Calculated properties

HSE06 ΔSCF on r2SCAN+rVV10 geometries gives a C atom (in a molecule with no bond to the surface; bonded to 2 H, N and C) of intact adsorbed (3-aminopropyl)triethoxysilane on a-SiO2 with CH3 bonded to surface Si at 4.1 groups/nm² (0.69 nm⁻² coverage) (remark: not checked against measurements; one small patch, and a learned potential made the glass) a core-level C 1s binding-energy shift (relative to C bonded to 2 H, N and C in gaseous APTES) of -1.01 eV.